## Co1 Ni2 Si4 V2 in P3m1
vdW-DF-cx results
average DOS within approximately ±0.2 eV of the Fermi level: 0.603 states/eV per atom
spin polarization around the Fermi energy: 49.05 %
maximum site-projected spin moment: 0.573 μB

## Au1 Hf1 Ni2 Zr1 in Cmmm, under biaxial strain of +2% in the (001) plane, other dimensions fixed
LDA results
remark: doubtful
average DOS within approximately ±0.2 eV of the Fermi level: 0.638 states/eV per atom